{"compound": "α-cristobalite SiO2(101) with 4.9 NH2 per nm²", "system": "band of the rock of CH3 bonded to C (mixed with the C-C stretch of CH3 bonded to C; the 3rd highest in wavenumber of 4 such; 2 modes per cell) at the reacting site after the step N-H* + Hf(NEtMe)4 → N-Hf(NEtMe)3* + HNEtMe, 1.6 nm² cell", "method": "r2SCAN+rVV10", "remark": "one of several forms of this termination; the product may have lower forms", "band composition (share of the assigned motion) [%]": 23}
{"compound": "Si(001)-(2×1) slab with the remaining surface sites passivated by hydrogen", "system": "band of the symmetric stretch of H bonded to B and Si (mixed with the antisymmetric stretch of H bonded to B and Si; one mode per cell) at the reacting site after the step B2H6(g) → BH3* + BH3(g) (at the two atoms of one dimer (bare Si and bare Ge)), slab model with a cell area of 2.4 nm²", "method": "r2SCAN+rVV10", "remark": "the product may have lower forms", "band composition (share of the assigned motion) [%]": 62}
{"compound": "NH2/NH-terminated β-Si3N4(0001) (6.0 NH2 nm⁻², 6.0 NH nm⁻²)", "system": "band of the rock of CH3 bonded to O (mixed with the bend of NH bonded to two Si; 7 modes per cell) at the reacting site after the step N-H* + Hf(OMe)4 → N-Hf(OMe)3* + MeOH, slab model with a cell area of 1.5 nm²", "method": "r2SCAN+rVV10", "remark": "the product may have lower forms", "band composition (share of the assigned motion) [%]": 78}